DFT results

formula, system, method, remark, intrinsic activation energy (adsorbed state to transition state) [eV], ΔETS (vs. separated reactants) [eV], reverse barrier from the adsorbed products [eV]
Cl-covered Si(001)-2×1, "reaction P(SiH3)3(g) + Cl* → P(SiH3)2* + SiH3Cl(g) (exchange with a surface group; the two bonds swap partners) at a surface Si atom, 2.36 nm² cell", HSE06-D3(BJ)//r²SCAN+rVV10 with a ωB97M-V cluster correction, not checked against measurements, 1.34, 0.93, 0.84